Simulation summary

A Li_Ni center in orthorhombic NiCuSn2 (Pmma) (1 of 8 replaced) was studied in SevenNet-0 (machine-learned potential), where its substitutional energy equals -0.04 eV.
An Au_Ni center (site 2 of 3) in orthorhombic CoNi5 (Cmmm) (1 of 30 replaced) was studied in DFT-r2SCAN, where its substitutional energy equals 0.71 eV.
Sb substituting for Ge (3-fold site) in Hf2Ge3SiN8 (Cm) (1 in 6) was studied in AM05 (remark: doubtful: it includes the strain energy of another functional's geometry), where its substitutional energy equals 2.01 eV.
Within r²SCAN+rVV10, a Fe_Ru center in rhombohedral PdRuF6 (R-3) (1 of 4 replaced) (remark: doubtful: the run may have ended in a false, metastable or unconverged electronic or spin state) is found to have a substitutional energy of -2.48 eV.
N substituting for S (site 6 of 7) in MgZn7S7Se (P3m1) (1 in 21) was studied in DFT-PBEsol, where its substitutional energy equals 3.28 eV.
Within MACE-MPA-0 (machine-learned potential), a Cu_Co center in CsCl-type cobalt monosilicide (Pm-3m) (1 of 16 replaced) is found to have a substitutional energy of 1.89 eV.
Within DFT (LDA), a Pt_Li center in orthorhombic Li2MnBr4 (Cmmm) (1 of 8 replaced) (remark: doubtful: it includes the strain energy of another functional's geometry) is found to have a substitutional energy of 5.67 eV.
An Al_Si center (next to 2 Ge and 8 W) in monoclinic W10GeSi5 (C2) (1 of 10 replaced) was studied in DFT-r2SCAN, where its substitutional energy equals 0.09 eV.
Within r²SCAN-L, a Re_W center (next to 3 Mo, 4 Ta and 7 W) in rhombohedral Ta2W4Mo (R-3m) (1 of 16 replaced) (remark: doubtful: it includes the strain energy of another functional's geometry) is found to have a substitutional energy of -0.45 eV.
B substituting for Pt (site 1 of 3) in PtS (P42/m) (1 in 16) was studied in DFT (LDA) (remark: doubtful: it includes the strain energy of another functional's geometry), where its substitutional energy equals 2.65 eV.
A Mn_Al center in B2 ruthenium monoaluminide (Pm-3m) (1 of 16 replaced) was studied in DFT-HSE06 (remark: doubtful), where its substitutional energy equals 1.19 eV.
Within MACE-MPA-0 (machine-learned potential), Zr substituting for Y in YCo2Ga2 (Cmme) (1 in 6) is found to have a substitutional energy of 0.55 eV.
Within DFT-HSE06, a Si_Al center in tetragonal MgLa2Al (P4/mmm) (1 of 8 replaced) (remark: doubtful: it includes the strain energy of another functional's geometry) is found to have a substitutional energy of -0.22 eV.
Within DFT-HSE06, Sn substituting for Pb in pyrite-type PbO2 (Pa-3) (1 in 16) (remark: doubtful: it includes the strain energy of another functional's geometry) is found to have a substitutional energy of -2.51 eV.
Within r²SCAN+D3(BJ)-ATM, Li substituting for Zn in CaAu2AgZn2 (P-3m1) (1 in 12) is found to have a substitutional energy of -0.26 eV.
Zn substituting for Ta in Ta2GaC MAX phase (P63/mmc) (1 in 16) was studied in vdW-DF3-opt2 (remark: doubtful: it includes the strain energy of another functional's geometry), where its substitutional energy equals 2.67 eV.
Within DFT-HSE06, a S_N center (site 2 of 6) in monoclinic Hf6ZrCN6 (Cm) (1 of 18 replaced) is found to have a substitutional energy of 2.56 eV.
Within PET-OMAD-S (machine-learned potential), an Al_Ga center in rhombohedral ScCu9Ga2 (R-3m) (1 of 8 replaced) is found to have a substitutional energy of -0.29 eV.
Within DFT-HSE06, a Sn_Sb center (site 2 of 2) in monoclinic Y5ScSb6 (C2/m) (1 of 18 replaced) is found to have a substitutional energy of 1.63 eV.
Within r²SCAN+rVV10, a Ru_Co center (site 2 of 2) in trigonal CaCo2P2 (P3221) (1 of 12 replaced) is found to have a substitutional energy of 0.11 eV.
Within DFT-HSE06, N substituting for O (next to 6 Ba) in Ba3NiO5 (I4/mcm) (1 in 20) (remark: doubtful: it includes the strain energy of another functional's geometry) is found to have a substitutional energy of 4.40 eV.
A Zr_Sr center in tetragonal Sr4YSe5 (I4/m) (1 of 16 replaced) was studied in N12, where its substitutional energy equals 2.32 eV.
V substituting for Ta in TaWS4 (Pmmn) (1 in 4) was studied in vdW-DF-C09, where its substitutional energy equals 0.51 eV.
A W_V center in rhombohedral Sc3VRu4 (R-3m) (1 of 4 replaced) was studied in DFT-r2SCAN, where its substitutional energy equals 0.05 eV.
Within DFT-PBEsol, a Pb_Pd center in cubic palladium diselenide (1 of 8 replaced) (remark: doubtful) is found to have a substitutional energy of 1.02 eV.
A Si_Ga center in tetragonal Pd7GaAs2 (I4/mmm) (1 of 5 replaced) was studied in DFT-r2SCAN, where its substitutional energy equals 0.45 eV.
A Ru_Ir center (site 1 of 2) in trigonal SrIr2P2 (P32) (1 of 18 replaced) was studied in mBEEF (remark: doubtful: it includes the strain energy of another functional's geometry), where its substitutional energy equals 0.13 eV.
A Zn_Nb center in A15 Nb3Au (1 of 24 replaced) was studied in DFT-r2SCAN, where its substitutional energy equals 0.18 eV.
Within DFT (LDA), Te substituting for As (next to 4 In) in In3Ga2As2Sb3 (R3m) (1 in 8) (remark: doubtful: it includes the strain energy of another functional's geometry) is found to have a substitutional energy of 0.25 eV.
Within DFT-r2SCAN, a Br_I center (site 2 of 2) in a sheet of Bi2STeI2 (1 of 12 replaced) is found to have a substitutional energy of -0.34 eV.
Within PET-OMAD-S (machine-learned potential), an In_Ag center in tetragonal AgCu8 (I4/mmm) (1 of 5 replaced) is found to have a substitutional energy of -0.07 eV.
Within DFT-HSE06, a Sn_In center in tetragonal InGa4BAs6 (P-4m2) (1 of 4 replaced) is found to have a substitutional energy of 1.30 eV.